Calculated properties

Rh_Ge in chalcopyrite ZGP [I4̄2d, No. 122] (1 out of 10) was studied in rVV10 (remark: doubtful: the moment doesn't fit the electron count, so bands are partly filled on this k-mesh), where its total spin magnetic moment of the cell equals 0.543 μB and its largest atomic spin magnetic moment equals 0.173 μB.
Within r2SCAN meta-GGA, Co_Ni in L10 NiCu (1 out of 16) is found to have a N(E) within ~0.4 eV of EF of 1.096 states/eV per atom, a degree of spin polarisation around EF of -48.73 % and a largest atomic spin magnetic moment of 2.101 μB.
a gallium niobate(010) slab [Pnc2, No. 30] (d_slab = 4.7 Å) was studied in DFT (PBEsol), where its calculated band-gap energy equals 3.40 eV.
Within r2SCAN+D3(BJ), an ultrathin sheet of Br6 Cd1 V2 [C2/m, No. 12] (1 monolayer) (remark: not the ground state) is found to have an E_form of -1.31 eV atom⁻¹.
Hf2 Ir2 La1 [I4/mmm, No. 139] was studied in MS2, where its N(E) within ~0.4 eV of EF equals 0.765 states/eV per atom.
Bi_Sb in Ba1 In1 Sb1 [Pnma, No. 62] (1 out of 8) was studied in PBE0, where its calculated ε(lowest unoccupied) − ε(highest occupied) equals 0.000 eV.
Mo_W (next to 4 Ta and 4 W) in Ta2 W5 [R3̄m, No. 166] (1 out of 20) was studied in HSE06 hybrid DFT, where its N(E) within ~0.4 eV of EF equals 0.334 states/eV per atom.
Ga substituting for Sn (site 1 of 3) in Sn3Ge13 [Cm] (1 in 6) was studied in r2SCAN meta-GGA, where its energy of substitution equals -0.22 eV.
Within DFT (PBEsol), a Ni1 Se4 Y5(110) slab [I4/m, No. 87] (d_slab = 12.6 Å) is found to have a vacuum work function of 3.21 eV.
V_Zn[0] in Rh1 Sr2 Zn1 [R3m, No. 160] (28-atom cell, chemical potentials of the pure elements) was studied in r2SCAN meta-GGA, where its defect formation enthalpy ΔHf equals 1.48 eV.
Within N12, Sᵢ[0] in Mo4 S5 Te3 [Pm, No. 6] (24-atom cell, chemical potentials of the pure elements) (remark: doubtful: it includes the strain energy of another functional's geometry) is found to have a defect formation enthalpy ΔHf of 1.20 eV.
Rh2Pt [I4/mmm] was studied in r2SCAN meta-GGA, where its lattice constant a equals 2.715 Å, its c equals 11.59 Å, its calculated density equals 15.58 g/cc, its average nearest-neighbour interatomic distance equals 2.674 Å and its shortest interatomic contact equals 2.653 Å.
Within HISS, the (010) surface of orthorhombic-I ZrO2 [Pbca] (5.0 Å film) is found to have a valence band maximum below the vacuum level of 8.87 eV.
AlAsS4 [I-4] was studied in MVS, where its calculated band-gap energy equals 2.40 eV.
Ru7 S1 Si8 [P1, No. 1] (two widely spaced dopants) was studied in PET-MAD-S 1.6 (machine-learned potential), where its energy of the pair relative to the two isolated defects equals 0.127 eV.
Sb_S (next to 1 Mg and 3 Zn) in Mg1 S3 Zn2 [Pmn2₁, No. 31] (1 out of 12) was studied in r2SCAN meta-GGA, where its lattice constant a equals 3.854 Å, its b lattice parameter equals 11.77 Å, its c equals 5.625 Å, its average bond length at the dopant site (4 nearest neighbors) equals 2.611 Å and its relative change in mean atomic volume equals 3.420 %.
Within DFT-LDA, Ca1 S4 Sb2 [P1, No. 1] is found to have a calculated widest band gap in the vicinity of the Fermi level of 1.141 eV and a calculated ε(lowest unoccupied) − ε(highest occupied) of 1.141 eV.
V_Sb[0] in Pd1 Sb1 Sr1 [I4₁md, No. 109] (30-atom cell, chemical potentials of the pure elements) was studied in HSE06 hybrid DFT (remark: doubtful: it includes the strain energy of another functional's geometry), where its defect formation enthalpy ΔHf equals 2.52 eV.
Within rSCAN, Si_Mn in G-phase MnAl₁₂ (1 out of 4) (remark: doubtful: it includes the strain energy of another functional's geometry) is found to have an energy of substitution of 3.27 eV.
Cs1 K2 O4 Os1 [I4̄m2, No. 119] was studied in r2SCAN meta-GGA, where its N(E) within ~0.2 eV of EF equals 0.671 states/eV per atom, its degree of spin polarisation around EF equals 100 % and its largest atomic spin magnetic moment equals 0.467 μB.
Ag8 Cu1 In3 [P3m1, No. 156] was studied in DFT-LDA, where its N(E) within ~0.4 eV of EF equals 0.294 states/eV per atom.
Within r2SCAN meta-GGA, a neutral Hf vacancy (6-fold site) in Hf5IrGa2 [Fmmm] (32-atom cell) is found to have a N(E) within ~0.4 eV of EF of 0.854 states/eV per atom.
Within optB88-vdW, In5 Lu3 [Cmmm, No. 65] is found to have a N(E) within ~0.4 eV of EF of 0.535 states/eV per atom.
Within r2SCAN meta-GGA, a vanadium-for-W substitution (site 2 of 2) in tungsten mononitride [P6₃mc, No. 186] (1 out of 16) is found to have a N(E) within ~0.4 eV of EF of 0.391 states/eV per atom.